Simulation summary

[r2SCAN+D3(BJ)] tetragonal Mg4Cl3FAt4 in I-42m: formation energy per atom = -1.61 eV per atom
[hybrid DFT (HSE06)] monoclinic Tl2HfZrS4Cl2 in Pm: formation energy per atom = -1.48 eV per atom
[SevenNet-l3i5 (machine-learned potential)] rhombohedral GaInBi2 in R3m: formation energy per atom = 0.03 eV per atom
[BEEF-vdW] K3BAsP in Cc: formation energy per atom = -0.42 eV per atom
[DFT (LDA)] TiGeO4 in I-4m2: formation energy per atom = -2.66 eV per atom
[SCAN+rVV10] CsMg4As3 in P4/mmm: formation energy per atom = -0.78 eV per atom
[PBEsol+D3] tetragonal CaH2 in P42/mnm: formation energy per atom = -0.58 eV per atom; vs expt.: CaH2 (Pnma): formation enthalpy -182 kJ/mol (from hydrogen-saturated metal and H2 gas, van't Hoff plot)
[WC] scheelite-type BaMoO4 (remark: doubtful: it includes the strain energy of another functional's geometry): formation energy per atom = -2.59 eV per atom; vs expt.: formation enthalpy -1545.6 kJ/mol, or -2.6698 eV/atom (precipitated)